{"compound": "wurtzite AlN", "space_group": "P63mc", "system": "B on Al's site next to Si on Al's site, charge 0, C1 symmetry", "method": "RPBE at r2SCAN's lattice", "mean distance from B to 3 N neighbours (for the defect's B) [Å]": 1.588, "bond length Si-N (the shortest at the defect) [Å]": 1.698}